First-principles data

Ti$_{4}$Se$_{5}$ [I4/m, No. 87] was studied in MACE-MPA-0 (machine-learned potential), where its elastic constant C11 equals 96.28 GPa, its elastic constant C12 equals 44.24 GPa, its elastic constant C13 equals 45.65 GPa, its elastic constant C33 equals 157.1 GPa and its elastic constant C44 equals 26.92 GPa.
Cu$_{2}$OSe [I-42d, No. 122] was studied in PET-OMat-S (machine-learned potential), where its elastic constant C11 equals 92.02 GPa, its elastic constant C12 equals 91.96 GPa, its elastic constant C13 equals 97.14 GPa, its elastic constant C33 equals 118.1 GPa and its elastic constant C44 equals -23.17 GPa.
Within HSE06, Ir$_{2}$AlSi [Fm-3m, No. 225] (remark: doubtful: the cell is unstable against strain in DFT) is found to have an elastic constant C11 of -127.9 GPa, an elastic constant C12 of 461.0 GPa and an elastic constant C44 of 73.68 GPa.
TiAuZnAl [F-43m, No. 216] was studied in SevenNet-l3i5 (machine-learned potential), where its elastic constant C11 equals 110.0 GPa, its elastic constant C12 equals 126.3 GPa and its elastic constant C44 equals 37.08 GPa.
MgPd$_{2}$Cu [Fm-3m, No. 225] was studied in EAM (force field), where its elastic constant C11 equals 124.4 GPa, its elastic constant C12 equals 133.5 GPa and its elastic constant C44 equals 49.53 GPa.
Within PBEsol, Cu$_{2}$AlSi [Fm-3m, No. 225] (remark: doubtful: the cell is unstable against strain in DFT) is found to have an elastic constant C11 of 73.53 GPa, an elastic constant C12 of 140.5 GPa and an elastic constant C44 of -14.06 GPa.
LiAg$_{4}$F$_{5}$ [I4/m, No. 87] was studied in PBEsol (remark: doubtful: the cell is unstable against strain in DFT), where its elastic constant C11 equals 111.6 GPa, its elastic constant C12 equals 112.0 GPa, its elastic constant C13 equals 57.38 GPa, its elastic constant C33 equals 72.41 GPa and its elastic constant C44 equals 17.51 GPa.
Cs3NbSeTe3 [R3m] was studied in PET-OMat-S (machine-learned potential), where its elastic constant C11 equals 12.47 GPa, its elastic constant C12 equals 7.17 GPa, its elastic constant C13 equals 7.19 GPa, its elastic constant C33 equals 17.36 GPa and its elastic constant C44 equals 4.21 GPa.
RuNiPt$_{2}$ [Fm-3m, No. 225] was studied in r2SCAN (remark: doubtful: the cell is unstable against strain in DFT), where its elastic constant C11 equals 130.8 GPa, its elastic constant C12 equals 266.6 GPa and its elastic constant C44 equals 84.61 GPa.
Within EAM (force field), TaAg$_{2}$Cu$_{3}$ [P4mm, No. 99] (remark: doubtful: it relaxed to a cell whose proportions differ from the given one's by over 8%) is found to have an elastic constant C11 of 200.6 GPa, an elastic constant C12 of 59.05 GPa, an elastic constant C13 of 107.3 GPa, an elastic constant C33 of 128.0 GPa and an elastic constant C44 of 56.56 GPa.
CdGeN$_{2}$ (cadmium germanium nitride) [R-3m, No. 166] was studied in PET-OMAD-S (machine-learned potential), where its elastic constant C11 equals 76.27 GPa, its elastic constant C12 equals 64.77 GPa, its elastic constant C13 equals 68.53 GPa, its elastic constant C33 equals 250.0 GPa and its elastic constant C44 equals -126.9 GPa.
Within MACE-MPA-0 (machine-learned potential), K$_{2}$SrSiO$_{4}$ [I-42m, No. 121] (remark: doubtful: the cell is unstable against strain in DFT) is found to have an elastic constant C11 of 90.02 GPa, an elastic constant C12 of 1.58 GPa, an elastic constant C13 of 19.38 GPa, an elastic constant C33 of 145.0 GPa and an elastic constant C44 of 8.59 GPa.
KSnGaF$_{6}$ [P312, No. 149] was studied in PET-MAD-S 1.6 (machine-learned potential), where its elastic constant C11 equals 77.04 GPa, its elastic constant C12 equals 84.04 GPa, its elastic constant C13 equals 42.69 GPa, its elastic constant C33 equals 52.71 GPa and its elastic constant C44 equals 22.79 GPa.
Within PET-MAD-S 1.6 (machine-learned potential), Ag$_{5}$H$_{4}$F [R-3m, No. 166] is found to have an elastic constant C11 of 102.4 GPa, an elastic constant C12 of 83.46 GPa, an elastic constant C13 of 76.02 GPa, an elastic constant C33 of 143.4 GPa and an elastic constant C44 of 9.66 GPa.
Within PET-OMat-S (machine-learned potential), TiV$_{2}$ [Fd-3m, No. 227] is found to have an elastic constant C11 of 111.8 GPa, an elastic constant C12 of 130.5 GPa and an elastic constant C44 of -0.14 GPa.
Zr$_{2}$RhNiCu$_{2}$Al$_{2}$ [P-4m2, No. 115] was studied in PBEsol (remark: doubtful: the cell is unstable against strain in DFT), where its elastic constant C11 equals 219.3 GPa, its elastic constant C12 equals 119.9 GPa, its elastic constant C13 equals 140.0 GPa, its elastic constant C33 equals 203.8 GPa and its elastic constant C44 equals -15.69 GPa.
Pd$_{3}$NiSi$_{2}$ [P-4m2, No. 115] was studied in PBEsol, where its elastic constant C11 equals 261.9 GPa, its elastic constant C12 equals 138.7 GPa, its elastic constant C13 equals 137.0 GPa, its elastic constant C33 equals 282.6 GPa, its elastic constant C44 equals 53.39 GPa and its Drude plasma energy (mean over directions) equals 6.219 eV.
MgZnSe$_{2}$ [R-3m, No. 166] was studied in SevenNet-l3i5 (machine-learned potential), where its elastic constant C11 equals 99.85 GPa, its elastic constant C12 equals 65.04 GPa, its elastic constant C13 equals 43.34 GPa, its elastic constant C33 equals 115.5 GPa and its elastic constant C44 equals 9.39 GPa.
Within r2SCAN, CdAl$_{3}$N [Pm-3m, No. 221] (remark: doubtful: the cell is unstable against strain in DFT) is found to have an elastic constant C11 of 90.79 GPa, an elastic constant C12 of 101.5 GPa and an elastic constant C44 of -48.64 GPa.
LiZrRuBi [F-43m] was studied in SevenNet-0+D3(BJ) (machine-learned potential), where its elastic constant C11 equals 128.0 GPa, its elastic constant C12 equals 134.0 GPa and its elastic constant C44 equals 34.91 GPa.
Within PET-OMat-S (machine-learned potential), AgPd2Sn [P4mm] (remark: doubtful: the cell is unstable against strain in DFT) is found to have an elastic constant C11 of 98.66 GPa, an elastic constant C12 of 111.2 GPa, an elastic constant C13 of 86.55 GPa, an elastic constant C33 of 192.4 GPa and an elastic constant C44 of 22.96 GPa.
Within MACE-MPA-0 (machine-learned potential), ZrSi$_{3}$C$_{4}$ [R3m, No. 160] (remark: doubtful: the cell is unstable against strain in DFT) is found to have an elastic constant C11 of 175.2 GPa, an elastic constant C12 of 233.1 GPa, an elastic constant C13 of 84.30 GPa, an elastic constant C33 of 420.5 GPa and an elastic constant C44 of -459.2 GPa.
Mo$_{2}$Cu$_{3}$Ni [P-6m2, No. 187] was studied in PET-OMat-S (machine-learned potential), where its elastic constant C11 equals 228.7 GPa, its elastic constant C12 equals 230.8 GPa, its elastic constant C13 equals 93.53 GPa, its elastic constant C33 equals 303.2 GPa and its elastic constant C44 equals 59.72 GPa.
Within MACE-MPA-0 (machine-learned potential), Au2SiSb [R3m] is found to have an elastic constant C11 of 75.75 GPa, an elastic constant C12 of 74.00 GPa, an elastic constant C13 of 70.03 GPa, an elastic constant C33 of 119.2 GPa and an elastic constant C44 of -3.43 GPa.